First-principles data

reaction Rh(EtCp)* → Rh(cyclo[C(CHCH3)CHCHCHCH])* + H* on Rh(111) precovered with 4.0 N per nm², supercell area of 1.01 nm² | optB88-vdW//rev-vdW-DF2 (remark: the same calculation in rev-vdW-DF2 missed its lab check on clean surfaces' barriers; it binds differently on the clean surface) | energy of the transition state less that on the clean surface, both relative to the gas: -0.15 eV
the gas-phase reaction HfHCl3 → HfHCl2 + Cl | a collision-limit estimate on r2SCAN-D4//PBE0-D3(BJ) (remark: not checked against measurements) | log10 of an upper bound on the high-pressure rate constant in s⁻¹ (200 °C): -40.5 | log10 of an upper bound on the high-pressure rate constant in s⁻¹ (300 °C): -30.4 | log10 of an upper bound on the high-pressure rate constant in s⁻¹ (400 °C): -23.3
SiH₂Cl₂_ads → SiH₂Cl_ads + Cl_ads step on the Ru/Si-terminated surface of CsCl-type RuSi(110) | r2SCAN+rVV10//rev-vdW-DF2 (remark: not checked against measurements) | reaction energy (each species adsorbed separately): 0.38 eV
interstitial B at the coincidence interface of Al-terminated θ-CuAl2(001) with TiN(001), areal solute density 1/0.72 nm⁻², commensurate 1:4 surface cells, θ = 0°, ε(TiN) = 0.3%, 0.3% | GGA-PBEsol (remark: the same calculation in r2SCAN missed its lab check; an idealized interface, with no sites tried inside the TiN) | Rice-Wang change in the work of separation per solute atom (negative if embrittling) (solute on the TiN fracture surface): 0.94 eV
BF₃/r-TiO₂(110) (clean), coverage 0.87 per nm², reacted: split into BF2 (on O) and F (on Ti), 1 B-F bond opened | HSE06-D3//r2SCAN+rVV10 (remark: not checked against measurements; depends on the slab's thickness; other products may be lower) | reactive adsorption energy from the gas (negative if exothermic): -1.47 eV
YF₃ bulk [Pnma], etch reaction YF3(s) + CH4(g) → YF2(CH3)(g) + HF(g) | ωB97M-V//r2SCAN+rVV10 (remark: only r2SCAN+rVV10 has a lab check's verdict) | overall reaction energy per atom removed: 7.51 eV
gas-phase reaction AsH2(NHtBu) → AsH2 + NHtBu | a collision-limit estimate on ωB97M(2)//PBE0-D3(BJ) (remark: not checked against measurements) | log10 of an upper bound on the high-pressure rate constant in s⁻¹ (200 °C): -9.2 | log10 of an upper bound on the high-pressure rate constant in s⁻¹ (300 °C): -4.3 | log10 of an upper bound on the high-pressure rate constant in s⁻¹ (400 °C): -0.9
an O vacancy in amorphous InGaZnO4 (cooled at 3 K/ps), 168-atom sample no. 1 | DD-PBE0 (remark: a learned potential made the glass; not checked against measurements; corrected for the glass's own relaxation) | transition level below conduction band (+2/0, between each charge's most stable site): 0.15 eV